* Ge4SnSiN8 (R3m): DFT (PBE) cell length a 5.907 angstrom, c 14.59 angstrom
* Ni5Ag2 (C2/m): DFT (PBE) cell length a 10.67 angstrom, length of lattice vector b 2.676 angstrom, c 6.594 angstrom, mass density 9.381 g/cc, mean nearest-neighbour distance 2.494 angstrom, cell angle beta (conventional cell) 106.8 °
* Ga2SeS (P-6m2), Zn substituting for Ga (next to 1 Ga and 3 Se), 1 in 16: PBE+D3(BJ) cell length a 3.714 angstrom, c 15.45 angstrom, average of the 4 shortest interatomic distances from the doping site 2.425 angstrom, volumetric strain based on volume per atom -0.738 %
* hexagonal WSi2 (P6222): DFT (r2SCAN) cell length a 4.581 angstrom, c 6.613 angstrom, mass density 9.948 g/cc, mean nearest-neighbour distance 2.564 angstrom, minimum distance between any two atoms 2.558 angstrom; vs expt.: a = 4.614, c = 6.414 Å (CrSi2 type, hexagonal, 300 K), density 10.12 g/cm³ (CrSi2 type (C40), X-ray density)